compound; symmetry; experimental value; method; result
Gd2TeS2; P-3m1; -; r²SCAN+rVV10; E_f -2.14 eV per atom
Y6As3TeS2; C2/m; -; r²SCAN; "distance between the nearest yttrium and arsenic atoms 2.78 Å; distance between the nearest yttrium and sulfur atoms 2.85 Å; distance between the nearest yttrium and tellurium atoms 3.02 Å"
Ba3AlSn2O9; P-3m1; -; r²SCAN; electronic density of states N(EF) with SO coupling 0.41 per eV per atom
Cu2Co(AsO4)2; P-1; -; r²SCAN+U; "single-crystal elastic constant C44 43.2 GPa; single-crystal elastic constant C55 37.4 GPa; single-crystal elastic constant C66 64.0 GPa; single-crystal elastic constant C14 -13.6 GPa; single-crystal elastic constant C15 45.6 GPa; single-crystal elastic constant C16 -19.0 GPa"
C14H9F5N2O2; P21; -; r²SCAN+rVV10; "⟨V_Bader⟩(C) 8.7 Å3; ⟨V_Bader⟩(H) 4.7 Å3; ⟨V_Bader⟩(O) 16.0 Å3; ⟨V_Bader⟩(N) 16.5 Å3; ⟨V_Bader⟩(F) 14.7 Å3"
CuTaO3; C2/m; -; r²SCAN + SOC; "SOC-induced valence-band spin splitting 0.00 meV; linear spin-splitting coefficient for holes 0.00 eV Å; CB spin splitting 0.00 meV; conduction band spin splitting parameter αc 0.00 eV Å"
Sc2TiZnO; P4/mmm; -; r²SCAN; "reflectance at 450 nm 48 %; reflectance at 550 nm 52 %; reflectance at 633 nm 55 %; reflectance at 650 nm 55 %"
Ba2AgIn3Ga4; P-4m2; -; r²SCAN; density of states at the Fermi energy 0.33 per eV per atom
Li5MoO5; C2/m; -; HSE06; calculated Eg (direct) 1.67 eV
BaZn2V2O8; P-3; -; r²SCAN; single-crystal elastic constant C15 -3.0 GPa
YPtSn; P-62m; -; r²SCAN; "bare plasma frequency ωpl 2.95 eV; root mean square (RMS) electron velocity on the Fermi surface 4.92 ×10⁵ m/s; resistivity–mean free path product (ρλ) 28.9 ×10⁻¹⁶ Ω m²; lowest free-carrier plasma energy 2.28 eV; highest plasma frequency ωp in any direction 3.97 eV; resistivity × MFP along the best axis 15.6 ×10⁻¹⁶ Ω m²"
Ba5PdAu2N; Cmc2_1; -; r²SCAN; E_f -0.62 eV per atom
Co3Ir; Cmmm; -; r²SCAN; "G-modulus 111 GPa; Young's modulus E 285 GPa; negative ratio of transverse to axial strain 0.28; mass density 12.7 g cm⁻³; modulus of hydrostatic compression 213 GPa; Ranganathan–Ostoja-Starzewski anisotropy index 1.1"
PI3; P-31m; PI3 (P63): formation enthalpy -10.9 kcal/mol (298 K, relative to white phosphorus); r²SCAN+rVV10; E_f -0.01 eV per atom
ScFe6Al6; Immm; -; r²SCAN; "worst-axis ρ0λ 32.9 ×10⁻¹⁶ Ω m²; transport spin polarization 27 %"
ScPd2Sb; Pmmn; -; r²SCAN; worst-axis ρ0λ 86.1 ×10⁻¹⁶ Ω m²